According to LAK on r²SCAN geometries, an O atom (bonded to 3 Ga and 1 Zn; 2.46 Å from the defect) at an O vacancy (charge 0; the missing O was bonded to 1 In, 1 Ga and 1 Zn; nearest metals Ga at 1.5 Å, In at 1.6 Å, Zn at 2.2 Å, Ga at 3.3 Å and Ga at 3.6 Å) in amorphous oxide with a metal composition of In:Ga:Zn = 1:4:1 (remark: such values missed their lab check; a learned potential made the glass; the sign means little, as η is near 1) has a ¹⁷O C_Q of -2.29 MHz. At the transition-state theory on rev-vdW-DF2//r²SCAN+rVV10 level, the reaction O-H* + TiCl4 → O-TiCl3* + HCl (first ligand exchange) on monoclinic HfO2(001) hydroxylated to 7.6 bridging OH/nm² (1.06 nm² cell) (remark: r2SCAN+rVV10 missed its lab check on barriers; a lower path may exist) shows a base-10 logarithm of the forward reaction rate constant (s⁻¹) from the adsorbed complex at 100 °C of -5.2, a base-10 logarithm of the forward reaction rate constant (s⁻¹) from the adsorbed complex at 200 °C of -1.3, a base-10 logarithm of the forward reaction rate constant (s⁻¹) from the adsorbed complex at 300 °C of 1.3 and a base-10 logarithm of the forward reaction rate constant (s⁻¹) from the adsorbed complex at 400 °C of 3.1. According to binary-encounter-Bethe (BEB) theory on G0W0 levels//ωB97X-D3(BJ), gaseous SbF3 (name: antimony trifluoride) (remark: not checked against measurements) has an electron-impact total ionization cross section (TICS) at 15 eV of 0.156 Å², an electron-impact total ionization cross section (TICS) at 20 eV of 1.33 Å², an electron-impact total ionization cross section (TICS) at 30 eV of 3.56 Å², an electron-impact total ionization cross section (TICS) at 50 eV of 5.82 Å², an electron-impact total ionization cross section (TICS) at 70 eV of 6.69 Å² and an electron-impact total ionization cross section (TICS) at 100 eV of 7.02 Å². At the RPBE//rev-vdW-DF2 level, the reaction Ir(CH2CHCH2)3* → Ir(CH2CHCH2)2(CH2CHCH)* + H* on Ir(211) precovered with 5.5 H per nm² (1.82 nm² cell) (remark: the barrier may be too high, as the path starts above the reactants' lowest state; any barrier to entering the layer is left out) shows an apparent activation energy relative to the gas-phase reactant of -0.14 eV. According to binary-encounter-Bethe (BEB) theory on Hartree-Fock orbitals with an ωB97M-V threshold, gaseous Hf(OMe)3(OSiMe3) (name: trimethoxo(trimethylsiloxo)hafnium) (remark: not checked against measurements) has an electron-impact total ionization cross section (TICS) at 70 eV of 29.4 Å², an electron-impact total ionization cross section (TICS) at 100 eV of 29.1 Å², an electron-impact total ionization cross section (TICS) at 200 eV of 23.8 Å², an electron-impact total ionization cross section (TICS) at 500 eV of 14.2 Å² and an electron-impact total ionization cross section (TICS) at 1000 eV of 8.69 Å². At the HSE06 hybrid DFT level, N on Si's site with added H near the interface of nitrided SiO2 on 4H-SiC(11-20) (2.3 Å into the 4H-SiC from interface 1) (remark: one site in one model; the passivant doesn't stay bonded at the defect; its depth differs with its charge) shows a total spin magnetisation in charge state +1 of 1 μB and a largest local magnetic moment by Hirshfeld analysis, on C, charge state +1 of 0.53 μB. At the r2SCAN meta-GGA level, a single Ag impurity atom in a borosilicate glass of composition four B to 15 Si (charge 0, mean over cells) (remark: the glass is a bond-switching model) shows a q_Bader(Ag) at the migration saddle of 0.14 e, a net spin moment at the migration saddle point of 1 μB, an Ag nearest-neighbor distance at the top of the migration barrier of 2.69 Å and a saddle-point strain energy of the amorphous network during migration of 0.14 eV. According to ωB97X-D3(BJ), the gas-phase ligand exchange Ta((CH3)3CN)(N(CH3)2)3 + AlH3 → TaH((CH3)3CN)(N(CH3)2)2 + AlH2(N(CH3)2) has a ΔS of reaction at 1 bar and 298 K of 37.3 J/(mol K). At the LC-ωPBE-D3(BJ)/SMD//B3LYP-D4 level, the scission of the Si-N bond of Si(NH2)(OH)2-NHSiH3 (a Si3N4 model cluster) by H2F3⁻ in aqueous solution (3 further explicit waters, etchant at 1 mol/L, associative path) (remark: this method missed its lab check) shows a G(reactant complex) − G(separated reactants) at 25 °C of 1.2 kJ mol⁻¹, a free energy of the Si–F bond-forming transition state TS1 relative to the isolated reactants at 25 °C of 16.7 kJ mol⁻¹, a free energy of intermediate 1 (adduct) at 25 °C with respect to the separated reactants of -34.3 kJ mol⁻¹, a Gibbs free energy change from the isolated reactants to the second transition state (hydrogen transfer) at 25 °C of -3.6 kJ mol⁻¹, a ΔG(IM2) relative to isolated reactants (adduct, T = 25 °C) of -30.0 kJ mol⁻¹ and a ΔG(separated reactants → Si-N cleavage TS3) at 25 °C of 4.9 kJ mol⁻¹. According to DFT (PBEsol), the tetragonal P42/nmc phase of HfO2 with La (3.12% of cation sites) and Y (3.12% of cation sites), charge-balanced by vacancies on 1.56% of the O sublattice (stress-free, one quasi-random Hf30LaYO63 cell) (remark: the same calculation in r2SCAN+rVV10 missed its lab check; the tetragonal cell is distorted, and is tetragonal only on average) has a direction-averaged clamped-strain static permittivity of 31.2, an ε_min^S (static, smallest principal value) of 22.9, an intermediate principal static dielectric constant (strain-clamped) of 33.8 and a highest principal static relative permittivity at constant strain of 36.9. According to r2SCAN meta-GGA, cleavage on the (0001) plane of Y (P63/mmc) (cut between atomic planes 2.85 Å apart) (remark: a lower, probably false magnetic state was set aside) has an energy per unit area to pull the two half-crystals rigidly apart by 0.15 Å of 0.027 J/m2, an energy per unit area to pull the two half-crystals rigidly apart by 0.3 Å of 0.095 J/m2, an energy per unit area to pull the two half-crystals rigidly apart by 0.45 Å of 0.188 J/m2, an energy per unit area to pull the two half-crystals rigidly apart by 0.6 Å of 0.291 J/m2, an energy per unit area to pull the two half-crystals rigidly apart by 0.8 Å of 0.434 J/m2 and an energy per unit area to pull the two half-crystals rigidly apart by 1.05 Å of 0.636 J/m2. At the PBEsol on HSE06 geometries level, a P_Si-F_O pair in zircon (ZrSiO4) (charge +1, spin 1/2, about Cs symmetry, nucleus: Si with 4 O at 1.63 to 1.65 Å, 2.72 Å from the atom with the most spin) (remark: this charge is never the stable one; the isotropic part lacks core polarization) shows a Fermi-contact hyperfine coupling a for silicon-29 of 10.6 MHz and a ²⁹Si anisotropic HFCC A_aniso (A∥ = A_iso + 2A_aniso) of -1.20 MHz. According to PBEsol with a finer k-mesh on r²SCAN+rVV10 geometries, (0001)-oriented wurtzite-type Al0.67Sc0.33N between Ru(0001) electrodes at zero bias (8 cation planes thick, ordered alloy with zigzag chains of the rarer cation, hcp Ru strained to fit the film, abrupt single-domain model, with 1/3 N removed for each outermost cation at its top interface) (remark: not checked against measurements) has a ΔE (P_up state minus P_down state) of 0.47 J/m2. At the HISS level, Be on Zr's site in monoclinic ZrO2 (P21/c) (net spin 0 μB at charge 0 and 1 μB at charge -1, in a metastable form at charge -1) (remark: it has rearranged away from the named sites; the same atoms are lower as another defect; a lower electronic state was found; one charge is never the lowest (negative U); one vibration describes it poorly; the host also self-traps holes; such barriers missed their lab check, and real ones can be far lower) shows a classical hole-capture energy barrier from the crossing of the configuration-coordinate curves, initial charge -1 of 0.77 eV. At the r²SCAN with HSE06 band edges level, Au_i in cubic lanthanum(III) oxide (remark: a lower state may be missing; spin-orbit coupling matters here, and is left out; less sure for a partly filled d or f shell; r2SCAN misplaces the host's 4f levels; the carriers may be the host's own; the host's gap may be too narrow; the guest may have taken a host atom's site) shows a (1+/1−) transition level above the valence band of 2.97 eV and a (1+/1−) transition level below the conduction band of 1.95 eV. At the LC-ωPBE-D3(BJ)/SMD//B3LYP-D4 level, the reaction in which H3PO4 cleaves the W–N bond of WO2(OH)-NHWO2OH, a model fragment of an oxidised tungsten nitride surface, in an aqueous medium (3 further explicit waters, etchant at 1 mol/L, an alternative to the lowest path found, a path on which the metal first binds the new group) (remark: this method missed its lab check; the metal has fewer neighbors than in many solids, so may react far more easily than its film; the metal may hold too few waters; ωB97M-V's barriers on metals are below measured ones; forms with a further bridge, which can be much lower, were left out) shows a Gibbs free energy barrier at 25 °C (largest rise from the reactants or any preceding minimum) of 39.6 kJ mol⁻¹.